{"formula": "gaseous Nb((CH3)3CNH)(N(CH3)2)3I", "xc": "ωB97X-D3(BJ)", "permanent dipole moment [D]": 5.86}
{"formula": "hexagonal Ti5Si3", "sg": "P6_3/mcm", "case": "interstitial Cl atom (Cl_i), most stable site, Cl next to 6 Ti, Cl taken from Cl2 gas", "xc": "PBEsol on rescaled r²SCAN geometries", "remark": "not checked against measurements", "heat of solution without zero-point correction [eV]": -1.99, "E_sol incl. r2SCAN ZPE [eV]": -1.95}
{"formula": "diamond(111), with one H on each top C atom", "case": "adsorbed product of the step C-H* + ZnEt2 → C-ZnEt* + C2H6, coverage 1.14 per nm²", "xc": "r²SCAN on r²SCAN+rVV10 geometries", "remark": "the product may have lower forms", "E_vac(with adsorbate) − E_vac(without adsorbate) [eV]": 0.27}
{"formula": "β-Ga2O3", "case": "pair made of an interstitial H atom and Li on the Ga site (H_i–Li_Ga), on the Ga site with 4 O neighbours at a mean 1.84 Å, net spin 2 μB at charge +1 and 1 μB at charge 0", "xc": "DFT-HSE06", "remark": "the carrier changes its orbital on the way; the host also self-traps holes; such barriers missed their lab check, and real ones can be far lower", "classical activation energy for hole capture at charge 0, from the CC diagram [eV]": 0.00, "nonradiative hole capture barrier in the Marcus approximation, charge state 0 before capture [eV]": 0.00}
{"formula": "cubic AlAs", "sg": "F-43m", "case": "knocked-on aluminum atom, bonded to 4 As, 144-atom cell at 0 K, kicked along [0.34 0.92 -1], 49° from pointing at a bonded neighbour, on a line that passes 1.0 Å from the Al atom 3.9 Å ahead, one trajectory after a recoil of 9.95 eV", "xc": "r²SCAN molecular dynamics", "ΔE_pot at 407.08 fs (relative to the pristine crystal) [eV]": 6.93, "ΔE_pot at 606.74 fs (relative to the pristine crystal) [eV]": 6.90}
{"formula": "elementary step Al(CH3)2Cl2* + RuCl3* → Ru(CH3)Cl3* + Al(CH3)Cl2* on Al/Ru-terminated RuAl(110)", "xc": "rev-vdW-DF2", "remark": "this method puts whole depositions too far uphill; a bond is so stretched that an adsorbate may be little more than its pieces", "reaction energy for separately adsorbed reactants and products [eV]": -0.93}
{"formula": "rhombohedral LaAlO3", "sg": "R-3c", "case": "Si on Al's site next to Sr on La's site, charge 0, atom: Si with 6 O at 1.80 to 1.83 Å, part of the defect", "xc": "DFT-r2SCAN", "ground-state Bader charge of Si [e]": 3.22}
{"formula": "baddeleyite (ZrO2)", "case": "Ir on the Zr site (IrZr), charge +2, spin 3/2, about C1 symmetry, nucleus: Ir with 6 O at 1.87 to 2.01 Å, part of the defect and with the most spin", "xc": "DFT-HSE06", "atomic spin population (Voronoi partitioning) [electrons]": 1.633, "PAW-sphere s spin population of the atom [electrons]": 0.092, "integrated p spin density inside the atomic PAW sphere [electrons]": 0.011, "atomic d spin population ρd (PAW sphere) [electrons]": 1.640, "f-projected spin magnetization within the atom's PAW sphere [electrons]": 0.001}
{"formula": "antiparallel bilayer of WGe2N4 in AbBcBbA BaAcAaB stacking", "case": "sites lettered from the bottom, anions in capitals", "xc": "rev-vdW-DF2", "remark": "not checked against measurements", "vertical distance between the nearest atomic planes of adjacent layers [Å]": 2.802, "rigid-layer shear mode frequency [cm-1]": 18.4, "interlayer breathing mode of rigid layers [cm-1]": 25.5}
{"formula": "orthorhombic PdSi", "sg": "Pnma", "case": "MnP-type structure, axes b < a < c, in tension along [100], other stresses relaxed", "xc": "DFT-r2SCAN", "remark": "this method missed its lab check; in r2SCAN an instability sets in before the peak", "ideal tensile strength (ITS, first local maximum in true stress) [GPa]": 14.7, "σ_ideal/E": 0.083}
{"formula": "Σ = 5 (670)/(9-20) asymmetrical tilt boundary about [001] in face-centred cubic Rh", "xc": "DFT-PBEsol", "remark": "not checked against measurements", "interfacial work of separation [J/m²]": 4.19}
{"formula": "initially unpassivated gold (111) surface with oxygen adsorbed to an areal density of 4.6 atoms/nm²", "case": "reaction O(g) → O(surface), 0.87 nm² cell", "xc": "r²SCAN+rVV10", "remark": "this method missed its lab check; a rebuilt layer, which a real surface needn't reach", "coverage-averaged reaction energy, 0 → this coverage [eV]": -2.98}